PBEsol on HSE06 geometries gives a Si dangling bond (backed by three Si, a centre of the Pb family) (charge -1; 1.2 Å into the Si from the interface; nearest its centre are Si at 0.0 Å, Si at 2.4 Å and Si at 2.4 Å) in a stack of SiO₂ on (111) silicon (model 2) (remark: atoms' shifts narrowly missed their lab check; one small model of the interface) a mean initial-state Si 2p core-level shift (CLS) in binding energy due to the defect for 2 atoms at 3.9 Å from its centre of -0.37 eV, a defect-induced initial-state Si 2p CLS of a single atom at 4.0 Å from the centre of the defect of -0.35 eV, a mean initial-state Si 2p core-level shift (CLS) in binding energy due to the defect for 2 atoms at 4.1 Å from its centre of -0.40 eV, a mean initial-state O 1s core-level shift (CLS) in binding energy due to the defect for 2 atoms at 4.1 Å from its centre of -0.33 eV and a defect-induced initial-state Si 2p CLS of a single atom at 4.2 Å from the centre of the defect of -0.39 eV.